When near-interface oxygen vacancy in a-Al$_2$O$_3$/a-InGaZn$_4$O$_7$ (2.2 Å into the amorphous InGaZn4O7 from interface 1) is calculated with r2SCAN (remark: one site in one model; the glass itself may hold the carrier; a lower structure may be missing; the same calculation in HSE06 missed its lab check), the thermodynamic transition level ε(+2/0) relative to the valence band maximum of amorphous InGaZn$_4$O$_7$ is 0.98 eV. When an O vacancy next to 2 substitutional N on 2 neighboring O sites, near the interface of amorphous HfO$_2$ on amorphous InGaZn$_4$O$_7$ (0.6 Å into the amorphous InGaZn4O7 from interface 1) is calculated with TASK (remark: one site in one model; one charge is only metastable; includes a wider rearrangement of the stack; the same calculation in HSE06 missed its lab check), the thermodynamic transition level ε(0/-1) relative to the valence band maximum of amorphous InGaZn$_4$O$_7$ is 4.06 eV.